{"compound": "H-saturated diamond(111) with a single H bonded to each surface C atom", "system": "ordered monolayer of the alkene C8H8 (C-H* + R-CH=CH2 → C-CH2CH2R*, R = phenyl), 4.56 molecules per square nanometre, with 2 in the computational cell", "method": "r2SCAN+rVV10 on rev-vdW-DF2 geometries", "remark": "not checked against measurements", "per-molecule reaction energy ΔEr (from the uncoated surface and gaseous reactant, ΔEr < 0 favorable) [eV]": -0.75}
{"compound": "4H-SiC", "space_group": "P63mc", "system": "S on Si's site, 4H polytype, charge -1, Cs symmetry, atom: the defect's S, with 3 C as neighbours", "method": "HSE06 at r2SCAN's lattice", "highest local vibrational mode (LVM) frequency with only this atom allowed to move (96-site supercell, single-k-point sampling) [1/cm]": 360}